Computed values

## AlF3, recoiling F atom, α-AlF3 structure, bonded to 2 Al, 176-atom cell at 0 K, kicked about 3° off the line of one of its bonds, away from that neighbour, 29° from pointing at a bonded neighbour, 57° from the c axis, on a line that passes 0.8 Å from the F atom 5.0 Å ahead
r2SCAN molecular dynamics results
remark: not checked against measurements; from the kinematics of one head-on collision with a free atom
threshold H ion energy for any lasting displacement damage: 195 eV
threshold He ion energy for any lasting displacement damage: 65.0 eV
threshold B ion energy for any lasting displacement damage: 40.5 eV
threshold F ion energy for any lasting displacement damage: 37.4 eV
threshold Ar ion energy for any lasting displacement damage: 42.8 eV
threshold As ion energy for any lasting displacement damage: 57.9 eV